Simulation summary

With rev-vdW-DF2, we obtain for Si(CH3)2(CHCH2)(a) → Si(CH3)2(a) + CH2CH(a) on the copper (111) surface a length of the breaking C-Si bond in the transition state of 3.66 Å, an imaginary frequency of the transition state (magnitude, rigid slab) of 58 cm-1, a net adsorbate charge at the transition state from Bader analysis of -0.19 e and a ZPVE correction to the forward barrier height of -0.08 eV. With HISS, we obtain for hydrogen interstitial defect in a-In-Ga-O, In/Ga = 1/2 (averaged across sites) (remark: a learned potential made the glass; not checked against measurements; some of its traps are shallow in r2SCAN, and may ionise in a larger cell) a (+1/-1) CTL below the CBM of -0.23 eV and an E_CBM − ε(+1/-1), with any energy-lowering hop made in each charge state of -0.24 eV.